Calculated properties

rev-vdW-DF2 gives the reaction SiH2Cl2* → SiHCl2* + H* on Si-terminated IrSi(011) (axes b < a < c) precovered with 8.9 Cl per nm² (1.57 nm² cell) (remark: this method missed its lab check on clean surfaces' barriers; the layer rearranges into a higher form than its reference, and a lower one may exist; an adsorbed state may be short-lived) an activation barrier for the back reaction starting from separately adsorbed products of 1.59 eV. rev-vdW-DF2//r2SCAN+rVV10 predicts that the reaction H* + H* → H2(g) (recombinative desorption; both atoms leave one Si atom) with both atoms from the first of two neighbouring top atoms that aren't dimerised (SiH-H and SiH-H) on H-passivated Si(001)-(2×1) with +1.5% biaxial in-plane strain (surface supercell of 2.44 nm²) (remark: r2SCAN+rVV10 missed its lab check on barriers) has an activation energy (largest minimum-to-saddle rise) of 1.86 eV and a reverse reaction barrier, largest minimum-to-saddle-point rise of 0.14 eV.